{"compound": "gaseous SnF4(PMe3)", "system": "name: tetrafluoro(trimethylphosphine)tin", "method": "binary-encounter-Bethe (BEB) theory on G0W0 levels//ωB97X-D3(BJ)", "remark": "not checked against measurements", "Maxwellian EII rate coefficient at kT_e = 2 eV [m³/s]": 1.4e-16, "Maxwellian EII rate coefficient at kT_e = 3 eV [m³/s]": 1.7e-15, "Maxwellian EII rate coefficient at kT_e = 5 eV [m³/s]": 1.6e-14, "Maxwellian EII rate coefficient at kT_e = 10 eV [m³/s]": 1.1e-13}
{"compound": "gaseous MoO2Cl2", "system": "name: dichlorodioxomolybdenum", "method": "binary-encounter-Bethe (BEB) theory on G0W0 levels//ωB97X-D3(BJ)", "remark": "not checked against measurements", "Maxwellian EII rate coefficient at kT_e = 2 eV [m³/s]": 1.4e-16, "Maxwellian EII rate coefficient at kT_e = 3 eV [m³/s]": 1.6e-15, "Maxwellian EII rate coefficient at kT_e = 5 eV [m³/s]": 1.3e-14, "Maxwellian EII rate coefficient at kT_e = 10 eV [m³/s]": 8.1e-14}
{"compound": "gaseous GaH3(SMe2)", "system": "name: (dimethyl sulfide)trihydridogallium", "method": "binary-encounter-Bethe (BEB) theory on G0W0 levels//ωB97X-D3(BJ)", "remark": "not checked against measurements", "Maxwellian EII rate coefficient at kT_e = 2 eV [m³/s]": 4.1e-16, "Maxwellian EII rate coefficient at kT_e = 3 eV [m³/s]": 3.3e-15, "Maxwellian EII rate coefficient at kT_e = 5 eV [m³/s]": 2.1e-14, "Maxwellian EII rate coefficient at kT_e = 10 eV [m³/s]": 1.1e-13}
{"compound": "gaseous Co(acac)(C4H6)", "system": "name: (acetylacetonato)(butadiene)cobalt", "method": "binary-encounter-Bethe (BEB) theory on G0W0 levels//ωB97X-D3(BJ)", "remark": "not checked against measurements; spin-contaminated", "Maxwellian EII rate coefficient at kT_e = 2 eV [m³/s]": 1.1e-15, "Maxwellian EII rate coefficient at kT_e = 3 eV [m³/s]": 7.3e-15, "Maxwellian EII rate coefficient at kT_e = 5 eV [m³/s]": 4.2e-14, "Maxwellian EII rate coefficient at kT_e = 10 eV [m³/s]": 2.1e-13}
{"compound": "gaseous WHCl5", "system": "name: pentachlorohydridotungsten", "method": "binary-encounter-Bethe (BEB) theory on G0W0 levels//ωB97X-D3(BJ)", "remark": "not checked against measurements", "Maxwellian EII rate coefficient at kT_e = 2 eV [m³/s]": 4.3e-16, "Maxwellian EII rate coefficient at kT_e = 3 eV [m³/s]": 4.2e-15, "Maxwellian EII rate coefficient at kT_e = 5 eV [m³/s]": 3e-14, "Maxwellian EII rate coefficient at kT_e = 10 eV [m³/s]": 1.6e-13}
{"compound": "gaseous TeS2", "system": "name: tellurium disulfide", "method": "binary-encounter-Bethe (BEB) theory on G0W0 levels//ωB97X-D3(BJ)", "remark": "not checked against measurements", "Maxwellian EII rate coefficient at kT_e = 2 eV [m³/s]": 7.3e-16, "Maxwellian EII rate coefficient at kT_e = 3 eV [m³/s]": 5.1e-15, "Maxwellian EII rate coefficient at kT_e = 5 eV [m³/s]": 2.8e-14, "Maxwellian EII rate coefficient at kT_e = 10 eV [m³/s]": 1.2e-13}
{"compound": "gaseous Y(NH2)3", "system": "name: triamidoyttrium", "method": "binary-encounter-Bethe (BEB) theory on G0W0 levels//ωB97X-D3(BJ)", "remark": "not checked against measurements", "Maxwellian EII rate coefficient at kT_e = 2 eV [m³/s]": 7.6e-16, "Maxwellian EII rate coefficient at kT_e = 3 eV [m³/s]": 4.9e-15, "Maxwellian EII rate coefficient at kT_e = 5 eV [m³/s]": 2.6e-14, "Maxwellian EII rate coefficient at kT_e = 10 eV [m³/s]": 1.1e-13}
{"compound": "gaseous Ru(C4H6)(CO)2", "system": "name: (butadiene)dicarbonylruthenium", "method": "binary-encounter-Bethe (BEB) theory on G0W0 levels//ωB97X-D3(BJ)", "remark": "not checked against measurements", "Maxwellian EII rate coefficient at kT_e = 2 eV [m³/s]": 9.9e-16, "Maxwellian EII rate coefficient at kT_e = 3 eV [m³/s]": 6.3e-15, "Maxwellian EII rate coefficient at kT_e = 5 eV [m³/s]": 3.5e-14, "Maxwellian EII rate coefficient at kT_e = 10 eV [m³/s]": 1.7e-13}
{"compound": "gaseous SnCl3(OMe)", "system": "name: trichloro(methoxo)tin", "method": "binary-encounter-Bethe (BEB) theory on Hartree-Fock orbitals with an ωB97M-V threshold", "remark": "not checked against measurements", "Maxwellian EII rate coefficient at kT_e = 2 eV [m³/s]": 1.8e-16, "Maxwellian EII rate coefficient at kT_e = 3 eV [m³/s]": 2e-15, "Maxwellian EII rate coefficient at kT_e = 5 eV [m³/s]": 1.6e-14}
{"compound": "gaseous GeH2(C2H4)", "system": "name: (ethylene)dihydridogermanium", "method": "binary-encounter-Bethe (BEB) theory on G0W0 levels//ωB97X-D3(BJ)", "remark": "not checked against measurements", "Maxwellian EII rate coefficient at kT_e = 2 eV [m³/s]": 6.9e-16, "Maxwellian EII rate coefficient at kT_e = 3 eV [m³/s]": 4.2e-15, "Maxwellian EII rate coefficient at kT_e = 5 eV [m³/s]": 2.2e-14, "Maxwellian EII rate coefficient at kT_e = 10 eV [m³/s]": 9.3e-14}
{"compound": "gaseous C2H3Cl", "system": "name: chloroethylene", "method": "binary-encounter-Bethe (BEB) theory on G0W0 levels//ωB97X-D3(BJ)", "remark": "not checked against measurements", "Maxwellian EII rate coefficient at kT_e = 2 eV [m³/s]": 1.8e-16, "Maxwellian EII rate coefficient at kT_e = 3 eV [m³/s]": 1.6e-15, "Maxwellian EII rate coefficient at kT_e = 5 eV [m³/s]": 1.1e-14, "Maxwellian EII rate coefficient at kT_e = 10 eV [m³/s]": 5.8e-14}
{"compound": "gaseous SbH(NHMe)2", "system": "name: hydridobis(methylamido)antimony", "method": "binary-encounter-Bethe (BEB) theory on G0W0 levels//ωB97X-D3(BJ)", "remark": "not checked against measurements", "Maxwellian EII rate coefficient at kT_e = 2 eV [m³/s]": 7.2e-16, "Maxwellian EII rate coefficient at kT_e = 3 eV [m³/s]": 4.9e-15, "Maxwellian EII rate coefficient at kT_e = 5 eV [m³/s]": 2.8e-14, "Maxwellian EII rate coefficient at kT_e = 10 eV [m³/s]": 1.3e-13}
{"compound": "gaseous TeCl(NiPr2)", "system": "name: chloro(diisopropylamido)tellurium", "method": "binary-encounter-Bethe (BEB) theory on G0W0 levels//ωB97X-D3(BJ)", "remark": "not checked against measurements", "Maxwellian EII rate coefficient at kT_e = 2 eV [m³/s]": 1.2e-15, "Maxwellian EII rate coefficient at kT_e = 3 eV [m³/s]": 7.8e-15, "Maxwellian EII rate coefficient at kT_e = 5 eV [m³/s]": 4.5e-14, "Maxwellian EII rate coefficient at kT_e = 10 eV [m³/s]": 2.2e-13}
{"compound": "gaseous Co(CF3)(CO)4", "system": "name: tetracarbonyl(trifluoromethyl)cobalt", "method": "binary-encounter-Bethe (BEB) theory on G0W0 levels//ωB97X-D3(BJ)", "remark": "not checked against measurements", "Maxwellian EII rate coefficient at kT_e = 2 eV [m³/s]": 2.5e-16, "Maxwellian EII rate coefficient at kT_e = 3 eV [m³/s]": 2.1e-15, "Maxwellian EII rate coefficient at kT_e = 5 eV [m³/s]": 1.5e-14, "Maxwellian EII rate coefficient at kT_e = 10 eV [m³/s]": 9.8e-14}
{"compound": "gaseous SiCl2(OtBu)", "system": "name: (tert-butoxo)dichlorosilicon", "method": "binary-encounter-Bethe (BEB) theory on G0W0 levels//ωB97X-D3(BJ)", "remark": "not checked against measurements", "Maxwellian EII rate coefficient at kT_e = 2 eV [m³/s]": 4.3e-16, "Maxwellian EII rate coefficient at kT_e = 3 eV [m³/s]": 3.8e-15, "Maxwellian EII rate coefficient at kT_e = 5 eV [m³/s]": 2.7e-14, "Maxwellian EII rate coefficient at kT_e = 10 eV [m³/s]": 1.5e-13}
{"compound": "gaseous Hf(allyl)(NMe2)3", "system": "name: (allyl)tris(dimethylamido)hafnium", "method": "binary-encounter-Bethe (BEB) theory on Hartree-Fock orbitals with an ωB97M-V threshold", "remark": "not checked against measurements", "Maxwellian EII rate coefficient at kT_e = 2 eV [m³/s]": 1.5e-15, "Maxwellian EII rate coefficient at kT_e = 3 eV [m³/s]": 9e-15, "Maxwellian EII rate coefficient at kT_e = 5 eV [m³/s]": 5e-14, "Maxwellian EII rate coefficient at kT_e = 10 eV [m³/s]": 2.4e-13}
{"compound": "gaseous Pb(OH)4", "system": "name: tetrahydroxolead", "method": "binary-encounter-Bethe (BEB) theory on G0W0 levels//ωB97X-D3(BJ)", "remark": "not checked against measurements; too low, as an outer core shell is left out", "Maxwellian EII rate coefficient at kT_e = 2 eV [m³/s]": 1.4e-16, "Maxwellian EII rate coefficient at kT_e = 3 eV [m³/s]": 1.5e-15, "Maxwellian EII rate coefficient at kT_e = 5 eV [m³/s]": 1.2e-14, "Maxwellian EII rate coefficient at kT_e = 10 eV [m³/s]": 6.9e-14}
{"compound": "gaseous BiO", "system": "name: bismuth monoxide", "method": "binary-encounter-Bethe (BEB) theory on G0W0 levels//ωB97X-D3(BJ)", "remark": "not checked against measurements", "Maxwellian EII rate coefficient at kT_e = 2 eV [m³/s]": 5.1e-16, "Maxwellian EII rate coefficient at kT_e = 3 eV [m³/s]": 3e-15, "Maxwellian EII rate coefficient at kT_e = 5 eV [m³/s]": 1.5e-14, "Maxwellian EII rate coefficient at kT_e = 10 eV [m³/s]": 5.9e-14}
{"compound": "gaseous ReOCl3", "system": "name: trichlorooxorhenium", "method": "binary-encounter-Bethe (BEB) theory on G0W0 levels//ωB97X-D3(BJ)", "remark": "not checked against measurements", "Maxwellian EII rate coefficient at kT_e = 2 eV [m³/s]": 3.2e-16, "Maxwellian EII rate coefficient at kT_e = 3 eV [m³/s]": 2.9e-15, "Maxwellian EII rate coefficient at kT_e = 5 eV [m³/s]": 2e-14, "Maxwellian EII rate coefficient at kT_e = 10 eV [m³/s]": 1.1e-13}
{"compound": "gaseous ClO3", "system": "name: chlorine trioxide", "method": "binary-encounter-Bethe (BEB) theory on G0W0 levels//ωB97X-D3(BJ)", "remark": "not checked against measurements", "Maxwellian EII rate coefficient at kT_e = 2 eV [m³/s]": 3.9e-17, "Maxwellian EII rate coefficient at kT_e = 3 eV [m³/s]": 5e-16, "Maxwellian EII rate coefficient at kT_e = 5 eV [m³/s]": 4.7e-15, "Maxwellian EII rate coefficient at kT_e = 10 eV [m³/s]": 3.3e-14}
{"compound": "gaseous CoCl2(NHMe2)", "system": "name: dichloro(dimethylamine)cobalt", "method": "binary-encounter-Bethe (BEB) theory on Hartree-Fock orbitals with an ωB97M-V threshold", "remark": "not checked against measurements", "Maxwellian EII rate coefficient at kT_e = 2 eV [m³/s]": 2.8e-16, "Maxwellian EII rate coefficient at kT_e = 3 eV [m³/s]": 2.7e-15, "Maxwellian EII rate coefficient at kT_e = 5 eV [m³/s]": 1.9e-14}
{"compound": "gaseous Si(NH2)(OMe)", "system": "name: amido(methoxo)silicon", "method": "binary-encounter-Bethe (BEB) theory on G0W0 levels//ωB97X-D3(BJ)", "remark": "not checked against measurements", "Maxwellian EII rate coefficient at kT_e = 2 eV [m³/s]": 3.9e-16, "Maxwellian EII rate coefficient at kT_e = 3 eV [m³/s]": 2.8e-15, "Maxwellian EII rate coefficient at kT_e = 5 eV [m³/s]": 1.6e-14, "Maxwellian EII rate coefficient at kT_e = 10 eV [m³/s]": 7.9e-14}
{"compound": "gaseous WCl5(thf)", "system": "name: pentachloro(tetrahydrofuran)tungsten", "method": "binary-encounter-Bethe (BEB) theory on Hartree-Fock orbitals with an ωB97M-V threshold", "remark": "not checked against measurements; its ionization threshold is unsure", "Maxwellian EII rate coefficient at kT_e = 2 eV [m³/s]": 4.9e-16, "Maxwellian EII rate coefficient at kT_e = 3 eV [m³/s]": 4.5e-15, "Maxwellian EII rate coefficient at kT_e = 5 eV [m³/s]": 3.3e-14, "Maxwellian EII rate coefficient at kT_e = 10 eV [m³/s]": 1.9e-13}
{"compound": "gaseous Co(CO)2(NO)(PH3)", "system": "name: dicarbonyl(nitrosyl)(phosphine)cobalt", "method": "binary-encounter-Bethe (BEB) theory on Hartree-Fock orbitals with an ωB97M-V threshold", "remark": "not checked against measurements; its ionization threshold is unsure; spin-contaminated", "Maxwellian EII rate coefficient at kT_e = 2 eV [m³/s]": 5.3e-16, "Maxwellian EII rate coefficient at kT_e = 3 eV [m³/s]": 3e-15, "Maxwellian EII rate coefficient at kT_e = 5 eV [m³/s]": 1.6e-14, "Maxwellian EII rate coefficient at kT_e = 10 eV [m³/s]": 8.3e-14}